Simulation summary

r²SCAN run on cubic K2LiAlF6 (Fm-3m) finished: density = 3.15 g/cm^3, E_compound − E_competing phases = -34 meV atom⁻¹, cohesive energy (E_coh) = 4.71 eV/atom [experimental value: K2LiAlF6 (high-temperature form, P3m1): density = 2.996 g/cm³ (single crystal, directly measured density)]
r²SCAN run on trigonal La2GdO3 (P-3m1, #164) finished: density = 8.25 g/cm^3, E_compound − E_competing phases = 41 meV atom⁻¹, cohesive energy (E_coh) = 6.44 eV/atom, N(EF) = 0.48 per eV per atom
r²SCAN+U run on monoclinic GeV3O9 (Cc, #9) finished: density = 3.24 g/cm^3, E_compound − E_competing phases = 54 meV atom⁻¹
r²SCAN+rVV10 run on Magnéli phase V5O9 (P-1) finished: density = 4.78 g/cm^3, E_compound − E_competing phases = -1 meV atom⁻¹, cohesive energy (E_coh) = 6.31 eV/atom
r²SCAN+U run on rhombohedral Mn2FeTaO6 (R3, #146) finished: density = 6.49 g/cm^3, E_compound − E_competing phases = 7 meV atom⁻¹
r²SCAN+rVV10 run on cubic CuMn5Te8 (F-43m, #216) finished: density = 6.04 g/cm^3, E_compound − E_competing phases = 26 meV atom⁻¹, cohesive energy (E_coh) = 3.36 eV/atom, N(EF) = 0.36 per eV per atom
r²SCAN run on tetragonal LaPt2Si2 (I4/mmm, #139) finished: density = 10.59 g/cm^3, cohesive energy (E_coh) = 6.01 eV/atom, N(EF) = 0.547 per eV per atom
r²SCAN run on orthorhombic Rb12Au5Bi (Immm, #71) finished: density = 4.50 g/cm^3, E_compound − E_competing phases = 41 meV atom⁻¹, cohesive energy (E_coh) = 1.83 eV/atom, N(EF) = 0.35 per eV per atom